DFT results

Crystal  Case  Method  Remark  Burstein–Moss shift of the undoped host at the same electron concentration in the rigid-band approximation [eV]  Rigid-band electron optical effective mass of the undoped host at equal carrier density [m₀]  Bare plasma frequency ω_p of the pristine host under rigid-band n-type doping to the same carrier density [eV]
germanium (space group Fd-3m) substitutionally doped with arsenic to 2.0×10²⁰ atoms/cm³ (0.463 atomic percent)  periodically repeated neutral dopants, lattice constants fixed at the undoped r2SCAN values, no SOC, L-point conduction band edge  DFT (r2SCAN)  the same calculation in HSE06 missed its lab check  0.300  0.135  1.44